Computed values

Zn3Sn (space group P-1, no. 2) by r2SCAN meta-GGA -> volume 18.3 Å³ per atom
NbAu4 (space group I4/mmm, no. 139) by r2SCAN meta-GGA -> shortest Nb–Au distance 2.87 Å, nearest-neighbour Au–Au distance 2.92 Å
Ce3TiSb5 (space group P63/mcm, no. 193) by r²SCAN+rVV10 -> Ce 5d orbital occupancy per atom 2.2, Ce 4f orbital occupancy per atom 1.2, centre of gravity of the occupied Ce 4f states with respect to the Fermi energy -0.46 eV, Ti 3d orbital occupancy per atom 2.9, centre of gravity of the occupied Ti 3d states with respect to the Fermi energy -1.93 eV, Sb 5s orbital occupancy per atom 1.5
HfCoRhIn (space group F-43m) by r2SCAN meta-GGA -> ε2^inter(3 eV) 14, ε2^inter(5 eV) 11